First-principles data

formula, space group, case, method, remark, result
Al5Co2CuNi2, P2/m, -, LDA, doubtful: it includes the strain energy of another functional's geometry, formation energy -0.59 eV/atom
Fe4NiPd3, I4/mmm, -, PBEsol, -, net magnetic moment 1.62 μB/atom
I6InPbSc, P312, -, r2SCAN, -, mean electron effective mass 2.77 m_e
O2PbZn, P4mm, constrained to the SnZnO2 lattice, r²SCAN+rVV10, -, mean distance to the nearest neighbour 2.108 Å; mean distance from the Pb site to its 4 nearest neighbours 2.297 Å